Relaxed structures from a DFT study of the reaction O-H* + BEt3 → O-BEt2* + C2H6 (first ligand exchange) on hydroxylated α-Al2O3(0001), with 15.3 bridging OH per nm²

They can include metastable forms, forms that only their symmetry keeps from distorting, and reference structures, such as a clean host or a free molecule. Many lattices were held, and may come from another functional. Learned potentials proposed many of the starting structures, and made any amorphous part.

A slab (49 Al, 1 B, 6 C, 36 H and 84 O atoms), relaxed in r2SCAN+rVV10 with the first 35 atoms held:
176
Lattice="12.5758 0 0 -6.2879 10.891 0 0 0 25" pbc="T T F"
Al 0.001 0 6
Al 8.085 1.556 6
Al 3.594 3.112 6
Al -0.897 4.668 6
Al 7.187 6.224 6
Al 2.696 7.78 6
Al -1.796 9.335 6
O 11.002 0.59 6.137
O 1.299 1.069 6.137
O 3.871 1.453 6.137
O 6.511 2.146 6.137
O 9.383 2.625 6.137
O -0.621 3.009 6.137
O 2.019 3.702 6.137
O 4.892 4.181 6.137
O 7.464 4.565 6.137
O -2.472 5.258 6.137
O 0.401 5.737 6.137
O 2.972 6.121 6.137
O 5.612 6.814 6.137
O -4.091 7.293 6.137
O -1.519 7.677 6.137
O 1.121 8.369 6.137
O 3.994 8.848 6.137
O 6.565 9.233 6.137
O -3.37 9.925 6.137
O -0.498 10.404 6.137
O 2.074 10.788 6.137
Al 5.39 1.038 7.002
Al 0.899 2.594 7.002
Al 8.984 4.149 7.002
Al 4.492 5.705 7.002
Al 0.001 7.261 7.002
Al -4.49 8.817 7.002
Al 3.594 10.373 7.002
Al 2.696 0.519 7.279
Al 10.78 2.075 7.279
Al 6.289 3.631 7.279
Al 1.798 5.187 7.278
Al -2.694 6.742 7.278
Al 5.39 8.298 7.279
Al 0.899 9.854 7.278
O 4.276 0.066 8.28
O 6.787 0.559 8.277
O 9.598 0.932 8.277
O -0.215 1.622 8.279
O 2.296 2.115 8.276
O 5.107 2.487 8.277
O 7.869 3.178 8.279
O 10.38 3.671 8.275
O 0.616 4.043 8.276
O 3.378 4.734 8.279
O 5.889 5.227 8.277
O 8.699 5.6 8.278
O -1.114 6.29 8.277
O 1.398 6.783 8.275
O 4.209 7.155 8.276
O 6.971 7.846 8.28
O -3.094 8.338 8.277
O -0.283 8.711 8.277
O 2.48 9.402 8.278
O 4.991 9.894 8.276
O -4.773 10.267 8.277
Al 3.595 3.109 9.15
Al -0.897 4.667 9.147
Al 2.697 7.778 9.146
Al -6.286 10.89 9.149
Al 8.086 1.555 9.15
Al 7.187 6.222 9.151
Al -1.795 9.334 9.151
Al 5.388 1.038 9.607
Al 0.895 2.594 9.607
Al 8.979 4.15 9.607
Al 4.49 5.705 9.607
Al -0.002 7.263 9.605
Al -4.493 8.817 9.607
Al 3.591 10.374 9.607
O 8.36 0.122 10.46
O 11.187 0.478 10.463
O 1.113 0.965 10.463
O 3.868 1.677 10.46
O 6.696 2.033 10.463
O 9.195 2.519 10.462
O -0.625 3.233 10.455
O 2.204 3.587 10.464
O 4.704 4.074 10.462
O 7.46 4.79 10.461
O -2.289 5.146 10.462
O 0.211 5.632 10.456
O 2.972 6.346 10.457
O 5.796 6.701 10.465
O 8.297 7.187 10.464
O -1.521 7.9 10.461
O 1.307 8.258 10.46
O 3.808 8.744 10.46
O 6.565 9.458 10.459
O -3.185 9.812 10.465
O -0.685 10.297 10.463
Al 2.697 0.517 11.382
Al 10.78 2.073 11.383
Al 6.29 3.628 11.384
Al 1.796 5.186 11.377
Al -2.695 6.74 11.384
Al 5.393 8.297 11.381
Al 0.9 9.852 11.383
Al 12.556 0.022 11.716
Al 8.063 1.576 11.718
Al 3.573 3.132 11.718
Al -0.924 4.685 11.71
Al 7.163 6.242 11.72
Al 2.676 7.801 11.71
Al -1.817 9.353 11.719
O 0.62 4.214 12.549
O 6.938 0.441 12.604
H 4.83 0.595 12.639
O 9.604 1.098 12.563
O -0.424 1.541 12.623
O 2.458 1.996 12.619
H 0.326 2.161 12.649
O 5.116 2.654 12.559
O 7.659 3.096 12.624
O -2.045 3.552 12.601
H 8.413 3.713 12.648
O 3.165 4.655 12.62
O 6.034 5.111 12.601
H 3.921 5.269 12.647
O 8.706 5.766 12.563
O -1.319 6.207 12.624
O 1.548 6.668 12.591
H -0.566 6.826 12.63
O 4.213 7.328 12.569
O 6.763 7.765 12.624
O -2.941 8.219 12.606
H 7.519 8.378 12.645
O -0.274 8.876 12.562
O 2.274 9.321 12.619
O 5.147 9.777 12.606
H 3.026 9.94 12.642
O -4.767 10.438 12.564
O -2.217 10.876 12.623
H 7.328 0.155 13.434
H 2.889 1.683 13.42
H -1.649 3.267 13.43
H 6.407 4.83 13.441
H 1.938 6.387 13.424
H -2.544 7.935 13.435
H 5.562 9.491 13.424
H 9.772 1.361 13.468
H 5.307 2.891 13.468
H 0.764 4.479 13.458
H 8.871 6.02 13.472
H 4.372 7.63 13.464
H -0.096 9.113 13.474
H -4.606 10.712 13.468
H 1.655 3.356 14.873
H 1.791 8.145 14.895
H 4.055 3.779 14.955
H 0.034 6.327 14.971
H -0.817 4.22 15.076
H 3.535 6.247 15.103
H -0.564 2.534 15.558
C -0.304 3.571 15.796
C 1.208 3.799 15.781
B 1.745 5.276 15.848
C 0.724 6.472 15.819
C 1.252 7.906 15.819
C 4.237 4.354 15.868
H 5.287 4.661 15.873
C 3.289 5.549 15.92
H 0.438 8.635 15.911
H 1.688 3.217 16.583
H 4.089 3.682 16.72
H 0.063 6.31 16.688
H 1.936 8.086 16.653
H -0.731 3.806 16.775
H 3.475 6.153 16.823

A slab (49 Al, 1 B, 4 C, 30 H and 84 O atoms), relaxed in r2SCAN+rVV10 with the first 35 atoms held:
168
Lattice="12.5758 0 0 -6.2879 10.891 0 0 0 25" pbc="T T F"
Al 0.001 0 6
Al 8.085 1.556 6
Al 3.594 3.112 6
Al -0.897 4.668 6
Al 7.187 6.224 6
Al 2.696 7.78 6
Al -1.796 9.335 6
O 11.002 0.59 6.137
O 1.299 1.069 6.137
O 3.871 1.453 6.137
O 6.511 2.146 6.137
O 9.383 2.625 6.137
O -0.621 3.009 6.137
O 2.019 3.702 6.137
O 4.892 4.181 6.137
O 7.464 4.565 6.137
O -2.472 5.258 6.137
O 0.401 5.737 6.137
O 2.972 6.121 6.137
O 5.612 6.814 6.137
O -4.091 7.293 6.137
O -1.519 7.677 6.137
O 1.121 8.369 6.137
O 3.994 8.848 6.137
O 6.565 9.233 6.137
O -3.37 9.925 6.137
O -0.498 10.404 6.137
O 2.074 10.789 6.137
Al 5.391 1.038 7.002
Al 0.899 2.594 7.002
Al 8.984 4.149 7.002
Al 4.492 5.705 7.002
Al 0.001 7.261 7.002
Al -4.491 8.817 7.002
Al 3.594 10.373 7.002
Al 2.696 0.519 7.277
Al 10.78 2.075 7.277
Al 6.288 3.632 7.278
Al 1.798 5.188 7.28
Al -2.694 6.742 7.278
Al 5.39 8.298 7.28
Al 0.899 9.855 7.278
O 4.278 0.066 8.278
O 6.788 0.56 8.275
O 9.599 0.932 8.275
O -0.214 1.623 8.276
O 2.297 2.115 8.274
O 5.107 2.488 8.276
O 7.869 3.178 8.278
O 10.38 3.671 8.272
O 0.617 4.046 8.277
O 3.376 4.737 8.283
O 5.888 5.225 8.272
O 8.699 5.6 8.275
O -1.111 6.29 8.28
O 1.399 6.784 8.282
O 4.203 7.152 8.286
O 6.971 7.847 8.275
O -3.091 8.338 8.274
O -0.279 8.711 8.279
O 2.476 9.402 8.281
O 4.991 9.894 8.275
O -4.772 10.268 8.275
Al 0.003 0 9.147
Al 8.088 1.555 9.148
Al 3.595 3.11 9.148
Al -0.897 4.664 9.145
Al 7.184 6.222 9.145
Al -1.793 9.334 9.146
Al 2.692 7.782 9.161
Al 5.391 1.039 9.605
Al 0.899 2.595 9.606
Al 8.98 4.151 9.604
Al 4.483 5.707 9.613
Al 0.001 7.26 9.609
Al -4.491 8.819 9.603
Al 3.592 10.373 9.605
O -0.626 3.236 10.447
O 5.805 6.7 10.448
O 8.36 0.127 10.453
O 11.188 0.479 10.46
O 1.113 0.965 10.46
O 3.872 1.674 10.458
O 6.697 2.035 10.463
O 9.198 2.522 10.46
O 2.211 3.584 10.457
O 4.708 4.075 10.46
O 7.463 4.789 10.458
O -2.285 5.146 10.455
O 0.224 5.64 10.476
O 2.949 6.341 10.493
O 8.299 7.187 10.454
O -1.519 7.904 10.459
O 1.302 8.246 10.488
O 3.805 8.739 10.453
O 6.567 9.46 10.452
O -3.183 9.814 10.459
O -0.68 10.299 10.462
Al 2.697 0.516 11.381
Al 10.783 2.077 11.378
Al 6.292 3.631 11.383
Al 1.802 5.168 11.403
Al -2.701 6.742 11.371
Al 5.401 8.301 11.369
Al 0.905 9.856 11.377
Al 12.555 0.021 11.716
Al 8.064 1.58 11.715
Al 3.58 3.124 11.711
Al -0.918 4.692 11.706
Al 7.163 6.244 11.713
Al 2.69 7.794 11.744
Al -1.816 9.354 11.711
O 0.632 4.207 12.521
O 4.262 7.314 12.505
O 6.944 0.442 12.607
H 4.823 0.605 12.641
O 9.607 1.107 12.559
O -0.421 1.546 12.617
O 2.452 1.997 12.604
H 0.337 2.158 12.631
O 5.119 2.652 12.561
O 7.664 3.1 12.621
O -2.034 3.561 12.603
H 8.417 3.717 12.641
O 3.17 4.638 12.616
O 6.042 5.112 12.607
H 3.911 5.269 12.647
O 8.706 5.766 12.554
O -1.333 6.219 12.598
H -0.61 6.867 12.624
O 6.775 7.77 12.611
O -2.946 8.225 12.595
H 7.533 8.38 12.635
O -0.277 8.88 12.584
O 2.286 9.349 12.588
O 5.139 9.781 12.591
H 3.04 9.965 12.601
O -4.766 10.437 12.558
O -2.215 10.874 12.621
O 1.635 6.697 12.793
H 7.367 0.154 13.422
H 2.851 1.708 13.43
H -1.633 3.271 13.428
H 0.826 4.391 13.44
H 6.445 4.827 13.432
H 4.465 7.43 13.432
H -2.565 7.944 13.431
H 5.503 9.483 13.43
H 9.777 1.36 13.466
H 5.282 2.916 13.467
H 8.878 6.023 13.461
H -0.167 9.242 13.466
H -4.602 10.688 13.467
B 1.638 6.681 14.156
H -0.244 5.438 14.491
H 3.102 8.349 14.464
C 0.625 5.81 15.037
C 2.699 7.507 15.03
H 1.822 3.961 15.076
H 3.538 6.807 15.201
C 1.346 4.661 15.773
H 0.202 6.479 15.8
H 1.376 8.717 16.268
H 0.658 4.088 16.403
H 2.145 5.041 16.415
C 2.222 8.032 16.388
H 3.013 8.584 16.905
H 1.895 7.232 17.057

A slab (49 Al, 1 B, 4 C, 30 H and 84 O atoms), relaxed in r2SCAN+rVV10 with the first 35 atoms held:
168
Lattice="12.5758 0 0 -6.2879 10.891 0 0 0 25" pbc="T T F"
Al 0.001 0 6
Al 8.085 1.556 6
Al 3.594 3.112 6
Al -0.897 4.668 6
Al 7.187 6.224 6
Al 2.696 7.78 6
Al -1.796 9.335 6
O 11.002 0.59 6.137
O 1.299 1.069 6.137
O 3.871 1.453 6.137
O 6.511 2.146 6.137
O 9.383 2.625 6.137
O -0.621 3.009 6.137
O 2.019 3.702 6.137
O 4.892 4.181 6.137
O 7.464 4.565 6.137
O -2.472 5.258 6.137
O 0.401 5.737 6.137
O 2.972 6.121 6.137
O 5.612 6.814 6.137
O -4.091 7.293 6.137
O -1.519 7.677 6.137
O 1.121 8.369 6.137
O 3.994 8.848 6.137
O 6.565 9.233 6.137
O -3.37 9.925 6.137
O -0.498 10.404 6.137
O 2.074 10.789 6.137
Al 5.391 1.038 7.002
Al 0.899 2.594 7.002
Al 8.984 4.149 7.002
Al 4.492 5.705 7.002
Al 0.001 7.261 7.002
Al -4.491 8.817 7.002
Al 3.594 10.373 7.002
Al 2.696 0.519 7.277
Al 10.78 2.075 7.277
Al 6.288 3.631 7.278
Al 1.798 5.188 7.28
Al -2.695 6.742 7.277
Al 5.39 8.298 7.28
Al 0.899 9.855 7.278
O 4.278 0.066 8.278
O 6.788 0.56 8.276
O 9.599 0.932 8.276
O -0.214 1.623 8.277
O 2.298 2.115 8.274
O 5.107 2.487 8.276
O 7.869 3.178 8.278
O 10.38 3.67 8.272
O 0.617 4.046 8.277
O 3.376 4.737 8.284
O 5.888 5.225 8.271
O 8.699 5.599 8.274
O -1.111 6.29 8.28
O 1.399 6.784 8.283
O 4.202 7.152 8.286
O 6.971 7.847 8.274
O -3.091 8.339 8.274
O -0.279 8.711 8.279
O 2.475 9.402 8.281
O 4.991 9.895 8.274
O -4.772 10.268 8.275
Al 0.002 0.001 9.147
Al 8.087 1.555 9.149
Al 3.595 3.11 9.148
Al -0.898 4.664 9.144
Al 7.184 6.221 9.144
Al -1.792 9.334 9.146
Al 2.693 7.783 9.163
Al 5.391 1.037 9.606
Al 0.899 2.595 9.606
Al 8.979 4.15 9.604
Al 4.482 5.707 9.613
Al 0.002 7.26 9.61
Al -4.491 8.82 9.602
Al 3.592 10.374 9.606
O -0.624 3.236 10.45
O 5.805 6.7 10.447
O 8.36 0.125 10.456
O 11.188 0.48 10.46
O 1.114 0.965 10.46
O 3.873 1.674 10.458
O 6.697 2.034 10.463
O 9.198 2.522 10.461
O 2.21 3.584 10.458
O 4.708 4.075 10.46
O 7.463 4.788 10.457
O -2.286 5.145 10.452
O 0.225 5.639 10.477
O 2.95 6.341 10.494
O 8.298 7.188 10.452
O -1.52 7.904 10.456
O 1.303 8.245 10.491
O 3.804 8.741 10.452
O 6.567 9.461 10.45
O -3.183 9.814 10.459
O -0.679 10.298 10.463
Al 2.697 0.515 11.382
Al 10.783 2.077 11.38
Al 6.293 3.63 11.382
Al 1.802 5.167 11.404
Al -2.703 6.742 11.366
Al 5.401 8.304 11.363
Al 0.906 9.854 11.382
Al 12.556 0.023 11.716
Al 8.065 1.578 11.716
Al 3.58 3.121 11.711
Al -0.917 4.692 11.705
Al 7.162 6.245 11.711
Al 2.69 7.792 11.748
Al -1.816 9.354 11.71
O 0.63 4.212 12.534
O 4.266 7.322 12.497
O 6.944 0.44 12.608
H 4.822 0.604 12.642
O 9.609 1.107 12.559
O -0.42 1.548 12.617
O 2.451 1.996 12.602
H 0.337 2.16 12.632
O 5.12 2.651 12.561
O 7.664 3.1 12.621
O -2.034 3.564 12.604
H 8.419 3.715 12.641
O 3.171 4.635 12.616
O 6.044 5.11 12.607
H 3.912 5.265 12.635
O 8.704 5.767 12.552
O -1.336 6.224 12.585
H -0.613 6.873 12.613
O 6.773 7.771 12.609
O -2.949 8.226 12.592
H 7.533 8.38 12.635
O -0.278 8.876 12.582
O 2.284 9.34 12.602
O 5.141 9.783 12.592
H 3.041 9.953 12.619
O -4.766 10.437 12.557
O -2.215 10.874 12.621
O 1.642 6.691 12.798
H 7.359 0.156 13.428
H 2.843 1.713 13.432
H -1.633 3.273 13.428
H 6.458 4.82 13.425
H 4.478 7.451 13.42
H -2.569 7.943 13.428
H 5.511 9.482 13.426
H 9.78 1.353 13.469
H 5.281 2.919 13.467
H 0.817 4.418 13.451
H 8.876 6.026 13.458
H -0.162 9.22 13.469
H -4.6 10.685 13.467
B 1.662 6.641 14.162
H -0.318 5.54 14.425
H 3.133 8.28 14.582
H 4.457 6.003 14.654
C 0.511 5.927 15.019
C 2.767 7.37 15.069
H 1.55 4.06 15.529
C 3.957 6.483 15.5
H 0.06 6.749 15.599
C 0.987 4.862 16.021
H 4.707 7.066 16.045
H 2.275 7.715 15.99
H 3.635 5.674 16.158
H 0.143 4.399 16.541
H 1.643 5.287 16.784

A slab (49 Al, 1 B, 4 C, 30 H and 84 O atoms), relaxed in r2SCAN+rVV10 with the first 35 atoms held:
168
Lattice="12.5758 0 0 -6.2879 10.891 0 0 0 25" pbc="T T F"
Al 0.001 0 6
Al 8.085 1.556 6
Al 3.594 3.112 6
Al -0.897 4.668 6
Al 7.187 6.224 6
Al 2.696 7.78 6
Al -1.796 9.335 6
O 11.002 0.59 6.137
O 1.299 1.069 6.137
O 3.871 1.453 6.137
O 6.511 2.146 6.137
O 9.383 2.625 6.137
O -0.621 3.009 6.137
O 2.019 3.702 6.137
O 4.892 4.181 6.137
O 7.464 4.565 6.137
O -2.472 5.258 6.137
O 0.401 5.737 6.137
O 2.972 6.121 6.137
O 5.612 6.814 6.137
O -4.091 7.293 6.137
O -1.519 7.677 6.137
O 1.121 8.369 6.137
O 3.994 8.848 6.137
O 6.565 9.233 6.137
O -3.37 9.925 6.137
O -0.498 10.404 6.137
O 2.074 10.789 6.137
Al 5.391 1.038 7.002
Al 0.899 2.594 7.002
Al 8.984 4.149 7.002
Al 4.492 5.705 7.002
Al 0.001 7.261 7.002
Al -4.491 8.817 7.002
Al 3.594 10.373 7.002
Al 2.696 0.519 7.277
Al 10.78 2.075 7.277
Al 6.288 3.632 7.278
Al 1.798 5.188 7.28
Al -2.694 6.742 7.278
Al 5.39 8.298 7.28
Al 0.899 9.855 7.278
O 4.278 0.066 8.277
O 6.788 0.56 8.274
O 9.6 0.932 8.274
O -0.214 1.623 8.276
O 2.297 2.114 8.273
O 5.107 2.488 8.275
O 7.87 3.179 8.277
O 10.38 3.672 8.271
O 0.617 4.046 8.276
O 3.376 4.738 8.283
O 5.888 5.226 8.272
O 8.7 5.6 8.275
O -1.111 6.289 8.281
O 1.399 6.783 8.282
O 4.202 7.151 8.287
O 6.971 7.847 8.276
O -3.091 8.338 8.275
O -0.28 8.71 8.279
O 2.476 9.401 8.282
O 4.991 9.894 8.275
O -4.772 10.267 8.275
Al 0.002 0 9.147
Al 8.088 1.556 9.145
Al 3.595 3.11 9.147
Al -0.897 4.663 9.145
Al 7.184 6.221 9.146
Al -1.793 9.334 9.147
Al 2.691 7.782 9.164
Al 5.391 1.039 9.604
Al 0.899 2.595 9.605
Al 8.981 4.152 9.604
Al 4.482 5.708 9.614
Al 0.001 7.26 9.61
Al -4.491 8.818 9.603
Al 3.592 10.372 9.606
O 8.36 0.129 10.449
O -0.628 3.235 10.443
O 11.188 0.478 10.459
O 1.113 0.964 10.459
O 3.873 1.674 10.457
O 6.697 2.038 10.459
O 9.199 2.524 10.459
O 2.213 3.583 10.453
O 4.709 4.076 10.459
O 7.464 4.79 10.457
O -2.284 5.147 10.457
O 0.225 5.641 10.48
O 2.947 6.342 10.499
O 5.805 6.7 10.45
O 8.299 7.188 10.456
O -1.519 7.902 10.46
O 1.301 8.245 10.487
O 3.807 8.736 10.454
O 6.567 9.459 10.452
O -3.182 9.813 10.46
O -0.681 10.298 10.46
Al 2.698 0.516 11.38
Al 10.784 2.077 11.377
Al 6.292 3.632 11.381
Al 1.804 5.165 11.404
Al -2.699 6.742 11.375
Al 5.401 8.301 11.37
Al 0.905 9.858 11.376
Al 12.556 0.02 11.715
Al 8.065 1.582 11.71
Al 3.58 3.123 11.709
Al -0.917 4.691 11.707
Al 7.164 6.245 11.713
Al 2.687 7.797 11.75
Al -1.815 9.355 11.712
O 0.635 4.2 12.506
O 4.261 7.313 12.511
O 6.935 0.45 12.594
H 4.825 0.603 12.639
O 9.606 1.107 12.557
O -0.42 1.546 12.615
O 2.452 1.996 12.602
H 0.338 2.156 12.622
O 5.119 2.654 12.56
O 7.665 3.101 12.62
O -2.033 3.561 12.603
H 8.419 3.717 12.64
O 3.17 4.636 12.613
O 6.045 5.111 12.607
H 3.91 5.267 12.644
O 8.706 5.767 12.557
O -1.329 6.215 12.609
H -0.608 6.867 12.626
O 6.772 7.769 12.615
O -2.943 8.224 12.599
H 7.529 8.381 12.64
O -0.276 8.882 12.582
O 2.288 9.357 12.571
O 5.14 9.781 12.591
H 3.041 9.975 12.595
O -4.765 10.436 12.557
O -2.215 10.875 12.62
O 1.64 6.707 12.816
H 7.332 0.183 13.428
H 2.852 1.707 13.427
H -1.633 3.271 13.428
H 0.841 4.337 13.431
H 6.457 4.817 13.424
H 4.489 7.391 13.436
H -2.557 7.945 13.434
H 5.502 9.484 13.43
H 9.773 1.362 13.465
H 5.28 2.922 13.466
H 8.875 6.027 13.463
H -0.165 9.224 13.472
H -4.6 10.689 13.466
B 1.609 6.764 14.177
H -0.144 5.407 14.527
H 3.23 8.327 14.52
H 1.28 9.656 14.883
H 1.445 4.796 15.012
C 0.785 5.685 15.036
C 2.422 7.825 15.055
C 1.538 8.93 15.659
H 2.881 7.266 15.884
H 0.607 8.547 16.084
C 0.455 5.951 16.508
H 2.057 9.478 16.451
H -0.341 6.695 16.61
H 0.102 5.041 17.002
H 1.315 6.316 17.075

A slab (49 Al, 1 B, 4 C, 30 H and 84 O atoms), relaxed in r2SCAN+rVV10 with the first 35 atoms held:
168
Lattice="12.5758 0 0 -6.2879 10.891 0 0 0 25" pbc="T T F"
Al 0.001 0 6
Al 8.085 1.556 6
Al 3.594 3.112 6
Al -0.897 4.668 6
Al 7.187 6.224 6
Al 2.696 7.78 6
Al -1.796 9.335 6
O 11.002 0.59 6.137
O 1.299 1.069 6.137
O 3.871 1.453 6.137
O 6.511 2.146 6.137
O 9.383 2.625 6.137
O -0.621 3.009 6.137
O 2.019 3.702 6.137
O 4.892 4.181 6.137
O 7.464 4.565 6.137
O -2.472 5.258 6.137
O 0.401 5.737 6.137
O 2.972 6.121 6.137
O 5.612 6.814 6.137
O -4.091 7.293 6.137
O -1.519 7.677 6.137
O 1.121 8.369 6.137
O 3.994 8.848 6.137
O 6.565 9.233 6.137
O -3.37 9.925 6.137
O -0.498 10.404 6.137
O 2.074 10.788 6.137
Al 5.39 1.038 7.002
Al 0.899 2.594 7.002
Al 8.984 4.149 7.002
Al 4.492 5.705 7.002
Al 0.001 7.261 7.002
Al -4.49 8.817 7.002
Al 3.594 10.373 7.002
Al 2.696 0.519 7.278
Al 10.78 2.075 7.277
Al 6.289 3.632 7.278
Al 1.798 5.188 7.28
Al -2.694 6.742 7.278
Al 5.39 8.298 7.28
Al 0.899 9.855 7.278
O 4.277 0.066 8.278
O 6.788 0.56 8.275
O 9.599 0.932 8.275
O -0.214 1.623 8.277
O 2.297 2.115 8.274
O 5.107 2.488 8.276
O 7.869 3.178 8.278
O 10.38 3.671 8.272
O 0.617 4.046 8.277
O 3.376 4.738 8.284
O 5.888 5.225 8.272
O 8.7 5.6 8.275
O -1.111 6.289 8.281
O 1.399 6.783 8.283
O 4.202 7.152 8.286
O 6.971 7.847 8.276
O -3.091 8.338 8.275
O -0.279 8.711 8.279
O 2.476 9.402 8.281
O 4.991 9.894 8.275
O -4.772 10.268 8.276
Al 0.002 0 9.148
Al 8.088 1.555 9.148
Al 3.595 3.11 9.148
Al -0.897 4.663 9.146
Al 7.184 6.221 9.145
Al -1.793 9.334 9.147
Al 2.692 7.782 9.162
Al 5.391 1.038 9.605
Al 0.899 2.595 9.606
Al 8.98 4.151 9.604
Al 4.482 5.707 9.614
Al 0.001 7.26 9.61
Al -4.491 8.819 9.603
Al 3.592 10.373 9.606
O -0.626 3.235 10.448
O 5.805 6.699 10.449
O 8.36 0.127 10.452
O 11.188 0.479 10.46
O 1.113 0.964 10.46
O 3.873 1.674 10.458
O 6.696 2.035 10.463
O 9.198 2.523 10.46
O 2.211 3.584 10.457
O 4.708 4.075 10.461
O 7.463 4.789 10.458
O -2.285 5.146 10.456
O 0.224 5.64 10.479
O 2.949 6.341 10.495
O 8.298 7.188 10.455
O -1.519 7.903 10.459
O 1.302 8.246 10.487
O 3.805 8.739 10.453
O 6.567 9.46 10.452
O -3.183 9.813 10.46
O -0.681 10.298 10.462
Al 2.697 0.516 11.382
Al 10.783 2.077 11.379
Al 6.292 3.63 11.383
Al 1.803 5.167 11.407
Al -2.702 6.742 11.371
Al 5.401 8.302 11.368
Al 0.905 9.856 11.377
Al 12.555 0.021 11.717
Al 8.064 1.579 11.714
Al 3.58 3.123 11.712
Al -0.917 4.691 11.708
Al 7.163 6.244 11.713
Al 2.689 7.795 11.746
Al -1.816 9.354 11.712
O 0.632 4.208 12.523
O 4.263 7.315 12.505
O 6.942 0.443 12.605
H 4.823 0.604 12.642
O 9.607 1.106 12.558
O -0.421 1.546 12.617
O 2.451 1.996 12.603
H 0.337 2.157 12.627
O 5.119 2.653 12.562
O 7.665 3.1 12.621
O -2.034 3.562 12.604
H 8.419 3.716 12.641
O 3.171 4.637 12.617
O 6.044 5.11 12.61
H 3.912 5.267 12.642
O 8.705 5.767 12.556
O -1.333 6.22 12.599
H -0.61 6.87 12.618
O 6.772 7.769 12.613
O -2.947 8.225 12.596
H 7.531 8.38 12.637
O -0.277 8.879 12.584
O 2.284 9.35 12.585
O 5.139 9.781 12.592
H 3.038 9.966 12.604
O -4.766 10.436 12.558
O -2.215 10.874 12.622
O 1.637 6.697 12.795
H 7.358 0.16 13.425
H 2.847 1.711 13.431
H -1.634 3.272 13.429
H 0.83 4.37 13.445
H 6.461 4.816 13.425
H 4.478 7.426 13.43
H -2.565 7.944 13.432
H 5.506 9.482 13.428
H 9.776 1.359 13.467
H 5.278 2.922 13.467
H 8.873 6.029 13.462
H -0.163 9.239 13.467
H -4.601 10.688 13.467
B 1.648 6.708 14.159
H -0.246 5.543 14.47
H 3.161 8.368 14.483
C 0.66 5.789 15.03
H 4.282 6.088 14.978
C 2.661 7.573 15.038
H 1.191 4.836 15.216
C 3.693 6.648 15.714
H 2.101 8.086 15.83
H 3.208 5.9 16.348
H 4.392 7.208 16.343
H -0.271 7.318 16.276
C 0.234 6.353 16.391
H -0.465 5.682 16.9
H 1.081 6.512 17.063
